When cubic W₃In (Pm3̄n) is calculated with r2SCAN meta-GGA, the calculated bandgap is 0.00 eV.